We ran PET-MAD-S 1.6 (machine-learned potential) on ordered Zr0.5Hf0.5Ir3 (space group P4/mmm) and found that its elastic constant C44 is 209.9 GPa, its Poisson's ratio from the Hill-averaged bulk and shear moduli is 0.214, its longitudinal wave speed cL in a polycrystal is 4.986 km/s, its isotropic aggregate VS is 3.008 km/s and its elastic-constant Debye temperature TD is 397.7 K.

When Hf4AgZn (space group P4/mmm) is calculated with MACE-MPA-0 (machine-learned potential), the elastic constant C44 is 82.42 GPa, the Poisson's ratio from the Hill-averaged bulk and shear moduli is 0.312, the longitudinal wave speed cL in a polycrystal is 3.883 km/s, the isotropic aggregate VS is 2.028 km/s and the elastic-constant Debye temperature TD is 248.4 K.

When PbSi6C7 (space group R3m) is calculated with DFT-PBEsol, the elastic constant C44 is 119.1 GPa, the Poisson's ratio from the Hill-averaged bulk and shear moduli is 0.197, the longitudinal wave speed cL in a polycrystal is 9.057 km/s, the isotropic aggregate VS is 5.564 km/s and the elastic-constant Debye temperature TD is 814.5 K.

When ScPdP (space group F-43m) is calculated with vdW-DF-cx, the elastic constant C44 is 61.49 GPa, the Poisson's ratio from the Hill-averaged bulk and shear moduli is 0.353, the longitudinal wave speed cL in a polycrystal is 5.680 km/s, the isotropic aggregate VS is 2.705 km/s and the elastic-constant Debye temperature TD is 348.1 K.

We ran PET-OMat-S (machine-learned potential) on In4BSb5 (space group R3m) and found that its elastic constant C44 is 18.03 GPa, its Poisson's ratio from the Hill-averaged bulk and shear moduli is 0.321, its empirically estimated Vickers hardness is 2.580 GPa, its longitudinal wave speed cL in a polycrystal is 3.441 km/s, its isotropic aggregate VS is 1.768 km/s and its elastic-constant Debye temperature TD is 184.2 K.

We ran DFT-PBEsol on NiAlSn (space group F-43m) and found that its elastic constant C44 is 54.27 GPa, its orientationally averaged unscreened plasma frequency is 7.134 eV, its (ρλ)_avg over directions is 9.768 10⁻¹⁶ Ω m², its Poisson's ratio from the Hill-averaged bulk and shear moduli is 0.298, its longitudinal wave speed cL in a polycrystal is 5.317 km/s and its isotropic aggregate VS is 2.854 km/s.

When Zn2HgO3 (space group R-3m) is calculated with DFT-PBEsol, the elastic constant C44 is 3.44 GPa and the Poisson's ratio from the Hill-averaged bulk and shear moduli is 0.424.

We ran DFT-PBEsol on CaMgGe (space group F-43m) and found that its elastic constant C44 is 25.48 GPa, its Poisson's ratio from the Hill-averaged bulk and shear moduli is 0.218, its longitudinal wave speed cL in a polycrystal is 5.318 km/s, its isotropic aggregate VS is 3.195 km/s and its elastic-constant Debye temperature TD is 358.9 K.

When CaZrPt2 (space group P4/mmm) is calculated with DFT-PBEsol, the elastic constant C44 is 35.91 GPa, the orientationally averaged unscreened plasma frequency is 5.074 eV, the Drude ħω_p (ab-plane component) is 5.335 eV, the intraband plasma frequency ωp (E ∥ c) is 4.505 eV, the (ρλ)_avg over directions is 11.90 10⁻¹⁶ Ω m² and the product of resistivity and electron mean free path in the ab plane is 11.60 10⁻¹⁶ Ω m².

We ran DFT-PBEsol on KAg3ZrSe4 (space group P-43m) and found that its elastic constant C44 is 0.49 GPa and its Poisson's ratio from the Hill-averaged bulk and shear moduli is 0.453.

We ran EAM (force field) on PtAuAg2 (space group P4mm) and found that its elastic constant C44 is 47.47 GPa, its Poisson's ratio from the Hill-averaged bulk and shear moduli is 0.372, its longitudinal wave speed cL in a polycrystal is 3.384 km/s, its isotropic aggregate VS is 1.525 km/s and its elastic-constant Debye temperature TD is 202.0 K.

When AlB4N5 (space group I-4) is calculated with PET-OMAD-S (machine-learned potential), the elastic constant C44 is 314.6 GPa, the Poisson's ratio from the Hill-averaged bulk and shear moduli is 0.186, the empirically estimated Vickers hardness is 38.33 GPa, the longitudinal wave speed cL in a polycrystal is 13.73 km/s, the isotropic aggregate VS is 8.528 km/s and the elastic-constant Debye temperature TD is 1487 K.